Calculated properties

Compound, System, Theory, Directionally averaged hole effective mass (harmonic mean) [m0]
GeSc₂Te₄, two-dimensional structure, DFT-PBEsol, 0.257